DFT results

| compound | symmetry | system | method | remark | result |
|---|---|---|---|---|---|
| Mo interstitial in a-SiBCN with 8% H | - | mean over the most stable site of each cell | HSE06 on r²SCAN geometries | not checked against measurements; the glass is a bond-switching model; the guest binds to a flaw of the glass in some cells; charge or spin leaves the guest in some cells | (+/2+) defect level above the top of the valence band 0.70 eV |
| alpha-quartz SiO2 | P3221 | F on O's site next to P on Si's site, in its lowest form at each charge | r²SCAN | not checked against measurements | (2-/0) defect level above the top of the valence band 6.45 eV; pressure coefficient of ε(0/-2) − EV -40 meV/GPa; ∂(E_CBM − ε(0/-2))/∂P 133 meV/GPa |
| 2H-MoSe2 | - | B replacing Se (B_Se) | DD-RSH-CAM | - | (-/0) defect level above the top of the valence band 0.25 eV; (-/0) defect level below the bottom of the conduction band 1.14 eV |
| Si | - | substitutional Cl dopant (Cl_Si) | HSE06 | a charge may not be stable | (+/2+) defect level above the top of the valence band 0.21 eV; (+/2+) defect level below the bottom of the conduction band 0.93 eV |
| cubic Cu2O | Pn-3m | N replacing O (N_O), lowest-energy structure taken separately for each charge | r²SCAN | not checked against measurements | (-/0) defect level above the top of the valence band 0.25 eV; pressure coefficient of ε(0/-1) − EV -3 meV/GPa; ∂(E_CBM − ε(0/-1))/∂P 21 meV/GPa |
| orthorhombic HfO2 | Pca2_1 | Ti replacing Hf (Ti_Hf), N↑ − N↓ equivalent to 1 μB at q = -1 and 2 μB at q = -2 | HSE06 | - | (2-/-) defect level above the top of the valence band 5.21 eV; (2-/-) defect level below the bottom of the conduction band 0.88 eV |
| W_Se substitution with a neighbouring V_Se on the far side of free-standing 1L 2H-WSe2 | - | - | dielectric-dependent range-separated hybrid r²SCAN | such values missed their lab check | (-/0) defect level above the top of the valence band 1.89 eV; (-/0) defect level below the bottom of the conduction band 0.68 eV; Fermi-level position of the 0/-1 charge-state transition, with the vacuum level as zero -3.87 eV |
| S monovacancy in free-standing puckered SnS monolayer | - | - | dielectric-dependent range-separated hybrid r²SCAN | an unsure charge correction; such values missed their lab check | (+/2+) defect level above the top of the valence band 1.11 eV; (+/2+) defect level below the bottom of the conduction band 1.97 eV; Fermi-level position of the +2/+1 charge-state transition, with the vacuum level as zero -4.56 eV; (2-/-) defect level above the top of the valence band 2.45 eV; (2-/-) defect level below the bottom of the conduction band 0.63 eV; Fermi-level position of the -1/-2 charge-state transition, with the vacuum level as zero -3.22 eV |